Simulation summary

Within GGA-PBEsol, Ba2ZrTe4 (No. 139) (-0.8% (001) biaxial strain) is found to have an E_strained − E_unstrained of 1.475 meV atom⁻¹ and an avg. in-plane stress (+ = tension) of -0.699 GPa.
Within PET-OMat-S (machine-learned potential), AgCu2Al3 (No. 42) (+1.6% (001) biaxial strain) is found to have an E_strained − E_unstrained of 3.098 meV atom⁻¹ and an avg. in-plane stress (+ = tension) of 1.941 GPa.
Within GGA-PBE, a nanosheet of ordered Cd0.5Zn0.5Cl2 (under an in-plane biaxial strain of +1.2%) is found to have an E_strained − E_unstrained of 1.086 meV atom⁻¹ and an average in-plane stress (tensile positive) of 0.539 N/m.
Within PET-OMat-S (machine-learned potential), In2GaPSb2 (No. 44) (shear strain of +3.6% between the [100] and [001] directions) is found to have an E_strained − E_unstrained of 4.091 meV atom⁻¹ and a tangential stress of 1.186 GPa.
Au10InBi (No. 5) (-0.5% (100) biaxial strain) was studied in PET-OMat-S (machine-learned potential), where its E_strained − E_unstrained equals 0.239 meV atom⁻¹ and its avg. in-plane stress (+ = tension) equals -0.384 GPa.
GaAlP2 (P-4m2) (+1.6% uniaxial strain along [100], other dimensions held) was studied in GGA-PBE, where its E_strained − E_unstrained equals 2.414 meV atom⁻¹ and its tension-positive uniaxial stress equals 2.377 GPa.
Within r²SCAN, ordered LiAl0.25Ga0.75O2 (No. 1) (-1.2% (001) biaxial strain) is found to have an E_strained − E_unstrained of 1.994 meV atom⁻¹ and an avg. in-plane stress (+ = tension) of -1.980 GPa.
Within SevenNet-l3i5 (machine-learned potential), Ta3Nb4VN8 (No. 8) (-2.4% (001) biaxial strain) is found to have an E_strained − E_unstrained of 25.06 meV atom⁻¹ and an avg. in-plane stress (+ = tension) of -15.88 GPa.
cubic SrTiO3 (Pm-3m) (+1.6% uniaxial strain along [111]) was studied in GGA-PBEsol, where its E_strained − E_unstrained equals 2.570 meV atom⁻¹ and its tension-positive uniaxial stress equals 4.448 GPa.
Within GGA-PBEsol, Pb6S5Se (C2/m) (+3% biaxial strain in the (100) plane, other dimensions held) is found to have an E_strained − E_unstrained of 18.50 meV atom⁻¹ and an avg. in-plane stress (+ = tension) of 3.583 GPa.
Within PBE+D3(BJ), ordered Sn0.25Si0.25Ge0.5 (No. 115) (uniaxial [100] strain of -3%) is found to have an E_strained − E_unstrained of 7.552 meV atom⁻¹ and a tension-positive uniaxial stress of -3.087 GPa.
A nanosheet of PbCl2 (uniaxial strain εxx = -0.5%, x ∥ shortest lattice vector) was studied in RPBE, where its E_strained − E_unstrained equals 0.176 meV atom⁻¹ and its σ2D (uniaxial, tensile positive) equals -0.087 N/m.
Within LDA, ordered GaAs0.75Sb0.25 (No. 160) (ε_biax = -2.4% in the (0001) plane, all other strains zero) is found to have an E_strained − E_unstrained of 14.94 meV atom⁻¹ and an avg. in-plane stress (+ = tension) of -4.439 GPa.
Within CHGNet 0.3.0 (machine-learned potential), HfO2 (No. 29) (+1.5% (001) biaxial strain) is found to have an E_strained − E_unstrained of 4.632 meV atom⁻¹ and an avg. in-plane stress (+ = tension) of 4.162 GPa.
ordered Mg0.25Zn0.75O (No. 8) (-2.4% (100) biaxial strain) was studied in MACE-MPA-0 (machine-learned potential), where its E_strained − E_unstrained equals 9.838 meV atom⁻¹ and its avg. in-plane stress (+ = tension) equals -5.448 GPa.
Within rSCAN, PbSn4Te5 (No. 139) (uniaxial [100] strain of +2%) is found to have an E_strained − E_unstrained of 2.308 meV atom⁻¹ and a tension-positive uniaxial stress of 1.102 GPa.
Ga2AlSb3 (P3m1) (+0.8% biaxial strain in the (0001) plane) was studied in PET-OMAD-S (machine-learned potential), where its E_strained − E_unstrained equals 1.203 meV atom⁻¹ and its avg. in-plane stress (+ = tension) equals 0.838 GPa.
Within SevenNet-l3i5+D3(BJ) (machine-learned potential), Ga2AlN3 (No. 156) (+0.75% (0001) biaxial strain) is found to have an E_strained − E_unstrained of 1.643 meV atom⁻¹ and an avg. in-plane stress (+ = tension) of 3.091 GPa.
Within GGA-PBE, ordered CdS0.4Se0.2Te0.4 (No. 119) (uniaxial [001] strain of -1.2%) is found to have an E_strained − E_unstrained of 0.330 meV atom⁻¹ and a tension-positive uniaxial stress of -0.301 GPa.
Within PET-MAD-S 1.6 (machine-learned potential), α-LiAlO2 (R-3m) (+1.2% biaxial strain in the (0001) plane) is found to have an E_strained − E_unstrained of 3.518 meV atom⁻¹ and an avg. in-plane stress (+ = tension) of 5.772 GPa.
Within r²SCAN, ZrMoC2 (No. 123) (+1.5% (001) biaxial strain) (remark: doubtful) is found to have an E_strained − E_unstrained of 9.974 meV atom⁻¹.
TaWAl10 (P312) (-1.2% uniaxial strain along [11-20]) was studied in SevenNet-l3i5 (machine-learned potential), where its E_strained − E_unstrained equals 0.671 meV atom⁻¹ and its tension-positive uniaxial stress equals -1.133 GPa.
CdI2-type SnSe2 (+2.4% (0001) biaxial strain) was studied in r2SCAN+rVV10, where its E_strained − E_unstrained equals 11.22 meV atom⁻¹ and its avg. in-plane stress (+ = tension) equals 2.763 GPa.
Within PET-MAD-S 1.6 (machine-learned potential), AlN (P63/mmc) (+0.75% uniaxial strain along [11-20]) is found to have an E_strained − E_unstrained of 0.809 meV atom⁻¹ and a tension-positive uniaxial stress of 4.015 GPa.
Within PW91, Sn2Ge5Si5 (No. 1) (shear strain of +0.75% between the [010] and [001] directions) is found to have an E_strained − E_unstrained of 0.167 meV atom⁻¹ and a tangential stress of 0.265 GPa.
Sr2ZnMoO6 (No. 225) (-2% (110) biaxial strain) was studied in GGA-PBE, where its E_strained − E_unstrained equals 8.354 meV atom⁻¹ and its avg. in-plane stress (+ = tension) equals -5.134 GPa.
Within PET-OMat-S (machine-learned potential), CaCd2P2 (P-3m1) (+2% biaxial strain in the (0001) plane) is found to have an E_strained − E_unstrained of 7.045 meV atom⁻¹ and an avg. in-plane stress (+ = tension) of 2.387 GPa.
Within GGA-PBEsol, CuAu-ordered GaSb0.5As0.5 (ε_biax = +1.6% in the (100) plane, all other strains zero) is found to have an E_strained − E_unstrained of 5.457 meV atom⁻¹ and an avg. in-plane stress (+ = tension) of 2.169 GPa.
NiPtAg6Cu8 (No. 6) (-1.2% (010) biaxial strain) was studied in PET-OMAD-S (machine-learned potential), where its E_strained − E_unstrained equals 2.820 meV atom⁻¹ and its avg. in-plane stress (+ = tension) equals -2.768 GPa.
ordered Sn0.2Ge0.8S0.2Te0.8 (No. 160) (+1.6% (0001) biaxial strain) was studied in rev-vdW-DF2, where its E_strained − E_unstrained equals 3.532 meV atom⁻¹ and its avg. in-plane stress (+ = tension) equals 1.326 GPa.
K2BaMgP2O8 (No. 164) (-0.5% (0001) biaxial strain) was studied in r²SCAN, where its E_strained − E_unstrained equals 0.655 meV atom⁻¹ and its avg. in-plane stress (+ = tension) equals -1.193 GPa.
gamma-GaSe (-1.5% (0001) biaxial strain) was studied in LDA, where its E_strained − E_unstrained equals 4.167 meV atom⁻¹ and its avg. in-plane stress (+ = tension) equals -1.949 GPa.